Within DFT (r2SCAN), the HfGa$_2$Al(221) surface (P4/mmm) is found to have a γ$_{surf}$ of 1.1 J/m^2. The (10-1) surface of KHg (P-1) was studied in DFT (r2SCAN), where its γ$_{surf}$ equals 0.2 J/m^2. Within DFT (r2SCAN), the Ba$_2$Sr$_3$P$_3$H(11-20) surface (P6$_3$cm) is found to have a γ$_{surf}$ of 0.6 J/m^2. Within DFT (PBEsol), the CrTc$_2$C$_2$(0001) surface (P6$_3$/mmc) (NM calculation) is found to have a γ$_{surf}$ of 3.5 J/m^2. Within DFT (r2SCAN), the BaNi$_3$P$_7$(01-12) surface (R3m) is found to have a γ$_{surf}$ of 0.2 J/m^2. Within DFT (r2SCAN), the (211) surface of Fe7Sn (Im-3m) is found to have a γ$_{surf}$ of 1.9 J/m^2. the Sr$_2$Rh(110) surface (I4/mcm) was studied in DFT (r2SCAN), where its γ$_{surf}$ equals 0.5 J/m^2. Within DFT (r2SCAN), the (3-2-12) surface of Sr6ScAl(BO3)6 (R-3) is found to have a γ$_{surf}$ of 1.1 J/m^2.